Computed values

BiInO2 in P63/mmc, biaxial ε_∥ = -3.6%, (11-20) plane | optB88-vdW | computed band gap 0.0 eV
ZnCuAg4 in C2/m | LDA | computed band gap 0.0 eV
CuMoFr2I6 in Fm-3m, at a pressure of 0.5 GPa | HSE06 (remark: not the ground state) | computed band gap 1.4 eV
Mg4RbP3 in P4/mmm | HSE03 | computed band gap 1.8 eV